DFT results

Q: What does transition-state theory on rev-vdW-DF2//r2SCAN+rVV10 give for the reaction [C4H12NSi]* + Ru(PhEt)(Et-chd) → [C4H12NSi]Ru(PhEt)* + Et-chd (Ru(PhEt)(Et-chd) = (1-ethyl-1,4-cyclohexadiene)(ethylbenzene)ruthenium) at a full inhibitor layer of bis(dimethylamino)dimethylsilane (bound by SiMe2(NMe2)2 + H* → SiC4H12N* + C2H7N; 2.1 per nm²), less one molecule per cell, on amorphous SiO2 with 4.1 OH/nm² (surface cell area 1.45 nm², p = 10 Pa) (remark: not checked against measurements; a spectator ligand has slipped on or left its metal; from a constrained structure, not a true saddle; one patch of a glass that a learned potential made; the reference layer relaxed to a lower form; the slab has a lower form; the true top may be higher; with estimated vibrations)?
A: The decadic logarithm of the rate coefficient in s⁻¹ for reaction out of the adsorbed state at 250 °C is -22.3.